First-principles data

| compound | symmetry | system | theory | remark | volume per atom [Å^3/atom] |
|---|---|---|---|---|---|
| Zr2WRu3Si3 | Amm2 | -1.5% biaxial strain in the (001) plane | MACE-MPA-0 (machine-learned potential) | - | 15.0 |
| Ba2Cu4Sn3Bi intermetallic | P-4m2 | under biaxial strain of +2% in the (100) plane | HSE06 hybrid DFT | - | 25.0 |
| TiAlB4 | P6/mmm | -1.5% biaxial strain in the (11-20) plane | DFT (PBEsol) | - | 8.2 |
| Sr3MgFe2O9 | P-3m1 | -1.5% biaxial strain in the (0001) plane | DFT (PBEsol) | - | 11.0 |
| CdZr3O | Cmcm | - | DFT (PBEsol) | - | 17.7 |
| Mn4NiC2As | P-6m2 | under biaxial strain of -0.8% in the (11-20) plane | r2SCAN meta-GGA | doubtful | 11.0 |
| VNi7Ge2 (vanadium nickel germanide) | I4/mmm | under 4 GPa | optB88-vdW | - | 12.4 |
| Pb3Mn5S8 (lead manganese sulfide) | P3m1 | - | r2SCAN meta-GGA | not the ground state | 26.3 |